{"formula": "BaBiO2F", "sg": "Cmcm", "xc": "r²SCANh", "net magnetic moment μ [Bohr magnetons per atom]": 0.00}